Relaxed structures from a DFT study of C on Ga's site at the Ga core of the Frank partial of vacancy type in GaAs (F-43m)

They can include metastable forms and reference structures, such as a clean host or a free molecule. Learned potentials proposed many of the starting structures, and made any amorphous part.

The defect in the dipole's cell (As308CGa307, charge -1), relaxed in r2SCAN:
616
Lattice="21.3215 -21.2769 -1.8854 20.0624 21.2769 1.9412 0 0 16.0337" pbc="T T T"
Ga 30.573 -3.451 -0.07
As 23.989 -11.85 0.047
Ga 26.312 -10.984 0.026
As 26.337 -8.511 0.027
Ga 28.583 -7.446 0.001
Ga 7.865 -6.654 0.043
As 28.572 -4.99 0.005
Ga 24.007 -4.526 0.049
As 7.913 -4.182 0.03
Ga 10.275 -3.627 -0.034
Ga 3.357 -2.963 0.029
As 24.143 -2.099 0.049
As 3.503 -0.476 0.041
As 37.727 -0.364 0.046
As 19.114 -18.347 0.091
Ga 21.5 -17.577 0.093
As 21.593 -15.112 0.071
Ga 23.952 -14.318 0.058
Ga 16.935 -14.125 0.075
As 16.995 -11.655 0.068
Ga 19.342 -10.958 0.062
Ga 12.427 -10.422 0.077
As 19.376 -8.507 0.06
As 12.442 -7.964 0.087
Ga 21.701 -7.755 0.051
As 33.089 -7.463 0.064
Ga 14.809 -7.401 0.057
Ga 35.285 -6.262 0.053
As 21.707 -5.31 0.052
As 14.841 -4.968 0.057
Ga 17.186 -4.334 0.062
As 35.295 -3.738 0.053
Ga 37.647 -2.862 0.057
As 17.237 -1.914 0.081
Ga 26.459 -1.265 0.071
Ga 19.555 -1.183 0.056
Ga 12.694 -0.598 0.09
Ga 14.949 2.117 0.211
As 12.593 1.735 0.864
Ga 9.473 7.59 1.785
As 7.363 6.196 1.936
As 14.092 7.661 1.923
As 9.534 10.049 1.872
As 16.312 11.023 1.949
Ga 11.696 11.337 1.932
Ga 27.463 -14.27 2.03
As 27.48 -11.764 2.035
Ga 29.687 -10.575 2.001
As 29.762 -8.103 2.016
Ga 25.154 -7.755 2.034
Ga 31.864 -6.67 2.003
As 25.15 -5.313 2.043
Ga 27.401 -4.351 2.05
As 31.819 -4.127 1.975
As 4.508 -3.845 2.031
Ga 6.895 -3.173 2.032
Ga 34.051 -2.942 2.046
Ga 22.98 -1.266 2.034
As 7.175 -0.657 2.021
As 34.106 -0.337 2.037
Ga 4.817 0.317 2.019
Ga 38.96 0.448 2.049
Ga 31.857 0.828 2.014
As 22.99 1.164 2.039
Ga 25.308 1.928 2.045
As 4.972 2.82 2.009
As 32.135 3.364 1.996
Ga 7.377 3.615 2.015
Ga 34.516 3.98 2.017
As 25.303 4.337 2.021
As 18.535 4.517 2.039
Ga 27.659 4.866 2.008
Ga 20.825 5.293 2.021
As 34.639 6.478 2.012
As 27.73 7.312 1.998
As 20.846 7.733 1.99
Ga 30.101 7.842 2.016
Ga 23.162 8.465 1.993
Ga 16.34 8.582 1.962
As 30.122 10.301 2.001
As 23.19 10.91 1.98
Ga 25.531 11.584 1.988
Ga 18.617 11.86 1.963
As 25.564 14.035 1.977
As 18.643 14.316 1.954
Ga 20.981 15.096 1.965
As 21.051 17.557 1.958
As 22.685 -18.409 2.101
Ga 17.935 -17.502 2.091
As 25.124 -15.14 2.064
As 18.062 -15.023 2.078
Ga 20.423 -14.282 2.074
As 20.48 -11.819 2.065
As 13.541 -11.361 2.068
Ga 22.817 -11.042 2.052
Ga 15.892 -10.734 2.071
As 22.844 -8.587 2.05
As 15.916 -8.282 2.071
As 8.957 -7.584 2.054
Ga 18.263 -7.633 2.064
Ga 11.305 -6.979 2.062
As 18.284 -5.196 2.067
As 11.319 -4.493 2.067
Ga 20.598 -4.461 2.056
Ga 13.726 -4.122 2.062
As 20.67 -2.025 2.052
As 27.64 -1.946 2.142
As 13.692 -1.725 2.068
Ga 16.068 -1.08 2.069
As 16.249 1.313 2.086
Ga 18.52 2.086 2.053
Ga 13.992 5.267 2.124
As 11.566 4.754 2.535
As 12.74 1.498 3.382
As 10.849 6.896 3.66
Ga 12.902 8.28 3.913
As 12.903 10.709 3.935
As 15.158 14.248 3.946
As 17.515 17.591 3.949
As 19.978 20.871 3.948
Ga 26.279 -11.027 4.043
As 26.287 -8.571 4.042
As 12.442 -7.956 4.042
Ga 28.519 -7.563 4.027
As 33.051 -7.406 4.009
As 28.519 -5.176 4.034
Ga 23.999 -4.546 4.049
As 35.287 -3.739 4.045
Ga 3.358 -2.967 4.029
Ga 29.462 -1.703 3.959
Ga 19.528 -1.173 4.038
As 3.508 -0.481 3.999
Ga 1.169 0.393 3.994
As 30.522 0.462 4.044
Ga 35.368 0.498 4.043
Ga 21.855 2.008 4.039
Ga 15.037 2.112 4.023
As 8.555 2.615 4.043
As 35.616 3.029 4.03
Ga 3.753 3.657 3.994
As 28.725 4.076 4.049
As 21.912 4.443 4.031
Ga 31.117 4.408 4.02
Ga 24.222 5.177 4.038
Ga 17.431 5.341 4.043
As 31.208 6.883 4.01
Ga 33.566 7.451 4.017
As 24.272 7.607 3.998
As 17.44 7.775 3.986
Ga 26.616 8.241 3.981
Ga 19.737 8.578 3.996
As 26.645 10.681 3.983
As 19.751 11.027 3.975
Ga 29.016 11.23 4.002
Ga 15.14 11.772 3.953
Ga 22.078 11.786 3.982
As 22.123 14.244 3.972
Ga 24.477 14.956 3.983
Ga 17.474 15.122 3.958
Ga 19.879 18.393 3.958
As 19.109 -18.352 4.099
Ga 21.495 -17.587 4.104
As 21.583 -15.123 4.082
Ga 23.939 -14.338 4.072
Ga 16.939 -14.122 4.08
As 23.965 -11.875 4.06
As 16.997 -11.656 4.072
Ga 19.343 -10.96 4.069
Ga 12.432 -10.414 4.057
As 19.374 -8.511 4.066
Ga 21.697 -7.763 4.056
Ga 14.805 -7.385 4.081
Ga 7.858 -6.649 4.058
Ga 35.275 -6.258 4.054
As 21.698 -5.322 4.057
As 14.827 -4.946 4.089
Ga 17.176 -4.334 4.07
As 7.899 -4.174 4.061
Ga 30.559 -3.822 4.056
Ga 37.643 -2.86 4.06
As 24.015 -2.117 4.073
As 17.219 -1.914 4.055
Ga 26.284 -1.296 4.056
Ga 12.7 -0.789 4.129
As 37.721 -0.363 4.053
Ga 8.247 0.111 4.146
As 26.367 1.101 4.062
As 19.552 1.257 4.083
As 15.166 4.506 4.085
Ga 10.266 -3.651 4.173
Ga 11.028 3.097 4.248
As 10.347 -1.23 4.812
Ga 28.588 1.78 4.8
Ga 9.555 7.356 5.779
As 9.597 9.91 5.819
As 7.35 6.159 5.896
As 13.995 7.529 5.947
Ga 11.677 11.364 5.908
Ga 27.497 -14.302 6.045
As 27.494 -11.797 6.033
Ga 29.722 -10.652 5.954
As 29.783 -8.181 5.998
Ga 25.149 -7.753 6.047
Ga 31.898 -6.757 6.038
As 25.152 -5.308 6.047
Ga 27.416 -4.362 6.035
As 31.896 -4.255 6.048
As 4.473 -3.862 6.041
As 27.708 -1.939 6.042
Ga 22.88 -1.265 6.045
As 34.13 -0.354 6.049
Ga 4.67 0.338 6.028
Ga 31.92 0.829 6.047
As 22.921 1.162 6.046
Ga 25.207 1.899 6.037
As 4.955 2.822 5.997
As 32.149 3.374 6.03
Ga 7.378 3.608 6.014
Ga 34.518 3.997 6.033
As 25.33 4.328 6.027
Ga 27.664 5.03 6.028
Ga 20.81 5.282 6.038
As 34.645 6.488 6.024
As 27.711 7.429 6.012
As 20.859 7.725 5.997
Ga 30.108 7.843 6.01
Ga 16.254 8.514 5.982
Ga 23.172 8.469 6.001
As 30.131 10.304 6.004
As 23.191 10.911 5.988
As 16.287 10.977 5.965
Ga 25.537 11.563 5.995
Ga 18.596 11.836 5.977
As 25.565 14.02 5.989
As 18.633 14.299 5.966
Ga 20.974 15.087 5.973
As 21.049 17.551 5.963
As 22.695 -18.41 6.111
Ga 17.933 -17.5 6.1
As 25.14 -15.147 6.072
As 18.059 -15.02 6.087
Ga 20.419 -14.282 6.084
As 20.477 -11.819 6.074
As 13.531 -11.338 6.075
Ga 22.812 -11.043 6.064
Ga 15.891 -10.746 6.076
As 22.84 -8.587 6.06
As 15.915 -8.301 6.073
As 8.971 -7.591 6.058
Ga 18.258 -7.64 6.071
Ga 11.355 -7.106 6.074
As 18.273 -5.206 6.072
As 11.405 -4.676 6.081
Ga 20.585 -4.471 6.058
Ga 13.738 -4.02 6.097
Ga 6.838 -3.174 6.063
Ga 34.079 -2.963 6.054
As 20.587 -2.036 6.061
As 13.843 -1.574 6.137
Ga 16.19 -1.037 6.081
As 6.925 -0.641 6.082
Ga 38.967 0.443 6.058
As 16.048 1.366 6.13
Ga 18.384 2.103 6.074
As 18.507 4.529 6.067
Ga 13.9 5.081 6.077
As 12.104 3.445 6.386
As 10.377 -1.195 7.34
Ga 28.593 1.78 7.278
As 10.7 6.889 7.839
Ga 12.822 8.236 7.931
As 12.856 10.704 7.93
Ga 26.291 -11.032 8.041
As 26.295 -8.578 8.044
Ga 28.545 -7.606 8.015
As 28.529 -5.208 8.018
Ga 23.988 -4.546 8.042
As 7.914 -4.183 8.047
Ga 30.553 -3.834 8.041
Ga 10.276 -3.627 7.983
Ga 3.358 -2.964 8.045
As 24.009 -2.117 8.018
Ga 26.279 -1.293 8.014
Ga 8.334 0.208 7.961
Ga 1.169 0.393 8.032
As 26.368 1.103 8.014
As 8.587 2.828 8.043
As 35.617 3.029 8.038
Ga 3.771 3.654 8.002
As 28.726 4.082 8.013
As 21.919 4.443 8.04
Ga 31.117 4.434 8.023
Ga 24.225 5.182 8.014
As 31.207 6.901 8.019
Ga 33.564 7.47 8.022
As 24.27 7.611 8.013
As 17.451 7.773 7.982
Ga 26.613 8.248 8.036
Ga 19.746 8.573 7.993
As 26.641 10.684 8.013
As 19.754 11.021 7.982
Ga 29.012 11.227 8.005
Ga 15.108 11.763 7.956
Ga 22.079 11.78 7.991
As 15.139 14.245 7.951
As 22.116 14.235 7.981
Ga 24.465 14.942 7.988
Ga 17.462 15.122 7.963
As 17.508 17.593 7.956
Ga 19.881 18.395 7.964
As 20.003 20.874 7.955
As 19.112 -18.349 8.104
Ga 21.496 -17.583 8.107
As 21.586 -15.12 8.086
Ga 23.943 -14.336 8.074
Ga 16.941 -14.117 8.092
As 23.972 -11.874 8.063
As 16.997 -11.651 8.084
Ga 19.342 -10.959 8.079
Ga 12.428 -10.42 8.091
As 19.371 -8.511 8.075
As 12.441 -7.964 8.104
Ga 21.693 -7.763 8.064
Ga 14.808 -7.402 8.073
As 33.053 -7.415 8.071
Ga 7.866 -6.655 8.059
Ga 35.273 -6.259 8.071
As 21.691 -5.322 8.06
As 14.836 -4.969 8.075
Ga 17.181 -4.336 8.08
As 35.282 -3.738 8.073
Ga 37.639 -2.86 8.074
As 17.214 -1.916 8.106
Ga 19.522 -1.178 8.085
Ga 12.696 -0.6 8.109
As 3.504 -0.476 8.056
As 37.719 -0.364 8.064
As 30.527 0.472 8.053
Ga 35.364 0.498 8.058
As 19.555 1.253 8.052
Ga 21.855 2.009 8.053
As 15.112 4.518 8.119
Ga 17.39 5.343 8.079
Ga 29.475 -1.701 8.154
Ga 14.952 2.114 8.233
Ga 10.727 4.38 8.157
As 12.595 1.733 8.883
Ga 9.473 7.588 9.805
As 27.625 -1.97 9.924
As 14.087 7.668 9.933
As 9.534 10.048 9.895
Ga 11.68 11.37 9.939
Ga 29.689 -10.597 10.036
As 29.763 -8.133 10.048
As 25.137 -5.322 10.04
Ga 27.39 -4.38 9.994
As 4.508 -3.845 10.048
Ga 6.896 -3.174 10.049
Ga 22.959 -1.259 10.046
As 7.176 -0.657 10.037
Ga 4.817 0.316 10.036
Ga 25.299 1.937 10.023
As 4.971 2.819 10.024
As 32.151 3.422 10.047
Ga 7.376 3.614 10.032
Ga 34.531 4.005 10.041
As 25.301 4.345 10.034
Ga 27.652 4.891 10.042
Ga 20.828 5.292 10.045
As 7.362 6.193 9.954
As 34.647 6.495 10.027
As 27.729 7.33 10.026
As 20.848 7.732 10.012
Ga 30.103 7.845 10.019
Ga 23.165 8.465 10.017
Ga 16.338 8.583 9.977
As 30.123 10.303 10.013
As 23.191 10.909 10.001
As 16.308 11.024 9.963
Ga 25.533 11.581 10.01
Ga 18.615 11.859 9.979
As 25.566 14.033 9.996
As 18.641 14.315 9.969
Ga 20.98 15.096 9.981
As 21.051 17.556 9.973
As 22.684 -18.41 10.117
Ga 17.943 -17.498 10.108
As 25.122 -15.144 10.082
As 18.067 -15.019 10.095
Ga 20.426 -14.281 10.092
Ga 27.462 -14.277 10.051
As 20.48 -11.819 10.082
As 27.478 -11.775 10.055
As 13.546 -11.35 10.085
Ga 22.816 -11.046 10.07
Ga 15.898 -10.727 10.088
As 22.84 -8.591 10.065
As 15.918 -8.276 10.088
Ga 25.149 -7.765 10.051
As 8.957 -7.585 10.071
Ga 18.265 -7.63 10.081
Ga 11.306 -6.979 10.079
Ga 31.871 -6.708 10.082
As 18.284 -5.194 10.084
As 11.319 -4.493 10.085
Ga 20.598 -4.461 10.069
As 31.833 -4.187 10.103
Ga 13.726 -4.122 10.082
Ga 34.043 -2.941 10.07
As 20.655 -2.024 10.072
As 13.693 -1.725 10.093
Ga 16.069 -1.081 10.103
As 34.09 -0.323 10.06
Ga 38.963 0.447 10.063
Ga 31.874 0.918 10.069
As 22.983 1.169 10.054
As 16.25 1.311 10.111
Ga 18.52 2.086 10.081
As 18.537 4.517 10.062
Ga 13.99 5.272 10.138
As 11.566 4.756 10.552
As 12.738 1.498 11.4
As 10.848 6.896 11.68
Ga 26.401 -1.253 11.95
Ga 12.897 8.289 11.919
As 12.893 10.721 11.939
Ga 28.528 -7.512 12.037
As 28.507 -5.108 12.026
Ga 24.011 -4.528 12.044
Ga 3.358 -2.966 12.044
As 24.104 -2.098 12.031
As 3.508 -0.48 12.015
Ga 1.17 0.393 12.01
As 26.401 1.128 12.033
Ga 15.035 2.114 12.042
As 35.628 3.036 12.046
Ga 3.752 3.654 12.011
Ga 31.135 4.468 12.045
As 31.211 6.925 12.03
Ga 33.577 7.466 12.032
As 24.276 7.6 12.022
As 17.438 7.776 12.002
Ga 26.621 8.235 12.017
Ga 19.736 8.578 12.014
As 26.646 10.676 12.01
As 19.75 11.027 11.991
Ga 29.016 11.229 12.017
Ga 15.135 11.772 11.967
Ga 22.078 11.786 12.001
As 15.154 14.247 11.958
As 22.123 14.244 11.989
Ga 24.477 14.956 11.999
Ga 17.471 15.122 11.971
As 17.514 17.591 11.962
Ga 19.879 18.392 11.972
As 19.98 20.87 11.962
As 19.114 -18.35 12.117
Ga 21.499 -17.584 12.122
As 21.586 -15.12 12.1
Ga 23.943 -14.334 12.089
Ga 16.956 -14.105 12.097
As 23.97 -11.868 12.078
As 17.006 -11.642 12.09
Ga 26.284 -11.014 12.059
Ga 19.352 -10.95 12.087
Ga 12.433 -10.411 12.076
As 26.299 -8.553 12.06
As 19.382 -8.501 12.083
As 12.444 -7.954 12.061
Ga 21.707 -7.753 12.071
Ga 14.808 -7.382 12.099
As 33.074 -7.45 12.06
Ga 7.858 -6.65 12.075
Ga 35.281 -6.264 12.073
As 21.709 -5.309 12.069
As 14.832 -4.943 12.108
Ga 17.183 -4.332 12.092
As 7.898 -4.175 12.078
Ga 30.534 -3.728 12.135
As 35.298 -3.741 12.058
Ga 37.648 -2.86 12.075
As 17.238 -1.912 12.085
Ga 19.555 -1.177 12.078
As 37.733 -0.363 12.065
As 30.57 0.401 12.097
Ga 35.385 0.498 12.057
As 19.563 1.255 12.109
Ga 21.869 2.001 12.066
As 8.552 2.615 12.061
As 28.753 4.076 12.068
As 21.918 4.437 12.056
As 15.163 4.509 12.1
Ga 24.23 5.167 12.061
Ga 17.429 5.343 12.061
Ga 10.265 -3.651 12.191
Ga 12.698 -0.788 12.15
Ga 8.246 0.111 12.163
Ga 11.025 3.096 12.263
Ga 28.654 1.747 12.718
As 10.345 -1.23 12.83
Ga 29.938 -1.678 13.284
Ga 9.557 7.353 13.807
As 7.35 6.159 13.918
As 9.596 9.905 13.856
Ga 11.689 11.335 13.938
Ga 29.712 -10.619 13.98
As 29.774 -8.138 14.022
Ga 27.357 -4.395 14.028
As 27.521 -1.984 14.003
Ga 4.668 0.338 14.046
Ga 32.008 1 13.976
Ga 25.25 1.873 14.049
As 4.954 2.823 14.015
Ga 7.377 3.608 14.034
As 25.348 4.307 14.048
As 34.664 6.514 14.041
As 27.719 7.395 14.043
As 13.992 7.532 13.955
As 20.858 7.724 14.014
Ga 30.106 7.856 14.034
Ga 16.251 8.515 13.996
Ga 23.172 8.464 14.021
As 30.13 10.312 14.025
As 23.191 10.908 14.006
As 16.285 10.977 13.978
Ga 25.536 11.565 14.014
Ga 18.594 11.838 13.991
As 25.564 14.021 14.007
As 18.632 14.3 13.98
Ga 20.973 15.088 13.988
As 21.049 17.552 13.978
As 22.697 -18.407 14.13
Ga 17.943 -17.498 14.119
As 25.142 -15.14 14.091
As 18.063 -15.018 14.105
Ga 20.422 -14.28 14.102
Ga 27.497 -14.291 14.065
As 20.478 -11.818 14.092
As 27.495 -11.781 14.053
As 13.535 -11.335 14.094
Ga 22.813 -11.042 14.082
Ga 15.895 -10.741 14.095
As 22.836 -8.588 14.078
As 15.921 -8.295 14.091
Ga 25.144 -7.763 14.065
As 8.971 -7.591 14.077
Ga 18.266 -7.634 14.089
Ga 11.355 -7.105 14.092
Ga 31.926 -6.798 14.09
As 25.111 -5.323 14.064
As 18.288 -5.199 14.091
As 11.405 -4.675 14.098
Ga 20.604 -4.464 14.079
As 31.93 -4.333 14.088
Ga 13.74 -4.018 14.114
As 4.472 -3.86 14.057
Ga 6.836 -3.174 14.079
Ga 34.074 -2.99 14.064
As 20.676 -2.031 14.081
Ga 23.005 -1.282 14.07
Ga 16.194 -1.037 14.101
As 6.924 -0.641 14.099
As 34.144 -0.339 14.05
Ga 38.973 0.444 14.074
As 22.959 1.148 14.065
As 16.051 1.368 14.147
Ga 18.388 2.102 14.094
As 32.188 3.482 14.06
Ga 34.567 4.031 14.052
As 18.506 4.529 14.084
Ga 27.689 4.984 14.067
Ga 13.894 5.083 14.088
Ga 20.81 5.281 14.057
As 13.846 -1.573 14.156
As 12.103 3.44 14.399
C 30.342 -1.57 15.245
Ga 28.618 1.687 15.207
As 10.376 -1.195 15.356
As 30.645 0.165 15.919
As 10.705 6.877 15.86
Ga 8.332 0.207 15.978
Ga 3.773 3.658 16.021
As 28.767 3.985 16.039
Ga 24.23 5.166 16.031
As 31.207 6.922 16.044
Ga 33.571 7.473 16.044
As 24.272 7.599 16.029
As 17.447 7.775 15.997
Ga 12.831 8.218 15.952
Ga 19.743 8.575 16.007
As 12.871 10.679 15.955
As 26.641 10.679 16.028
As 19.752 11.023 15.996
Ga 29.01 11.227 16.028
Ga 15.113 11.758 15.974
Ga 22.077 11.781 16.006
As 15.148 14.241 15.968
As 22.114 14.237 15.996
Ga 24.463 14.945 16.004
Ga 17.468 15.122 15.98
As 17.513 17.593 15.972
Ga 19.884 18.395 15.981
As 20.007 20.874 15.972
Ga 1.168 0.395 16.051
Ga 35.374 0.496 16.057
As 26.409 1.117 16.063
As 19.569 1.249 16.063
Ga 21.873 1.999 16.067
As 8.586 2.825 16.06
As 35.63 3.028 16.054
As 21.922 4.436 16.054
As 15.107 4.521 16.131
Ga 31.13 4.468 16.057
Ga 17.385 5.345 16.093
Ga 26.615 8.241 16.051
Ga 10.728 4.37 16.174
